| crystal | system | method | remark | electron affinity [eV] |
|---|---|---|---|---|
| WS$_2$ (tungsten(IV) sulfide) | 2D form, +2% biaxial strain in its plane | HSE06 | - | 4.2 |
| Pb$_2$SSe | 2D form | PBEsol | doubtful | 3.1 |
| ScBiSb$_2$Se$_2$Te$_4$ | 2D form, +3% uniaxial strain along a shortest lattice vector, other dimensions held | PBE | doubtful | 4.8 |
| WSeTe | 2D form | PBEsol | doubtful | 3.9 |
| InS | sheet | PBE+D3(BJ)+SOC | - | 4.3 |
| GeSnS$_2$Se$_2$ | 2D form, -1.2% uniaxial strain along a shortest lattice vector | HSEsol | - | 5.4 |
| SnGeSb$_4$Te$_8$ | 2D form, +1.6% uniaxial strain in its plane, at right angles to a shortest lattice vector | HSE06 | doubtful: the step to a band edge, which was taken from another method's bands, may not hold here | 5.1 |
| SnO | sheet | PBEsol | - | 2.5 |